With DFT-PBEsol, we obtain for orthorhombic Ba₂Cd₂Au₄ZnCu in C222 (at the lattice parameters of Ba₂Cd₂Au₄ZnAg) a lowest optical phonon frequency at Γ (imaginary shown as negative) of 16.49 cm⁻¹.

Calculations on Cd2Al2Se5 in P-3m1 with r²SCAN+D3(BJ) (remark: without LO-TO splitting) yield a highest optical phonon frequency at Γ of 470 cm⁻¹.

Calculations on rhombohedral K₂RbScI₆ in R3 with DFT-PBEsol (remark: without LO-TO splitting) yield a highest optical phonon frequency at Γ of 200 cm⁻¹.

Calculations on rhombohedral Sn₃SeS₅ in R3 (uniaxial strain ∥ [11-20]: -2.25%) with rVV10 yield an atomic volume of 24.0 Å^3/atom.

With r²SCAN+rVV10, we obtain for Li2Sn2BrCl5 in P1 (remark: doubtful) an orientationally averaged effective hole mass (harmonic average) of 2.132 m₀.

With DFT-PBEsol, we obtain for rutile iridium oxide (+3% strain along [001], no Poisson relaxation) a D(E) averaged from about 0.2 eV below to about 0.2 eV above E_F of 0.489 states/eV per atom, an orientationally averaged unscreened plasma frequency of 3.827 eV, an ab-plane unscreened plasma frequency of 4.081 eV, a c-axis unscreened plasma energy of 3.259 eV, a bulk resistivity × MFP, directional mean of 12.09 10⁻¹⁶ Ω m² and a basal-plane resistivity scaling figure of merit (ρ_0λ) of 11.05 10⁻¹⁶ Ω m².

With DFT-PBEsol, we obtain for TaRh in P21/m an atomic volume of 15.5 Å^3/atom.

With DFT-PBEsol, we obtain for BaHfN2 in P4/nmm an atomic volume of 17.7 Å^3/atom.